Computed values

PET-OMAD-S (machine-learned potential) predicts that Zr6C2N (P42/mnm, #136) has a lowest ω_opt(Γ) (< 0 if imaginary) of 36.49 cm^-1.